We ran DFT (r2SCAN) on rhombohedral Zn₃Ga₂₄N₂₇H₂ [R3m] and found that its formation energy is -0.5 eV/atom.
We ran HSE06+D3 on monoclinic Cd₅(SH)S₄Cl [Pm] and found that its volume is 24 Å³/atom.
We ran DFT (r2SCAN) on orthorhombic Fe₂Ni₃Al [Cmcm] and found that its largest atomic moment is 2.91 μB, its magnetisation is 1.21 T, its size of the spin polarisation at Fermi level is 35 % and its lead of parallel spins over the best other order is 36 meV per magnetic atom.
When tetragonal Ca₂C [P4₂/mnm] is calculated with DFT (r2SCAN), the magnetic moment is 0.0 μB/atom.
We ran DFT (r2SCAN) on the (110) face of jadeite (NaAlSi₂O₆) and found that its surface energy is 0.9 J/m2.
We ran r2SCAN+rVV10, against HSE06's band edges on interstitial H in Li2Ca2MgSn2Te6 [R3m] and found that its defect's deepest level, from the nearer band edge is 0.34 eV, its defect's donor level, below the conduction-band bottom is 0.88 eV, its defect's acceptor level, above the valence-band top is 0.34 eV and its formation energy of interstitial H⁺ at the valence-band top is 1.32 eV.
When hexagonal LaB₇C₃N₄ [P6₃/m] is calculated with DFT (r2SCAN), the shear modulus is 66 GPa and the Young's modulus is 169 GPa.
When triclinic Al₃₅SbB₁₂N₄₈ [P1] is calculated with hybrid DFT (HSE06), the theoretical band gap is 3.1 eV.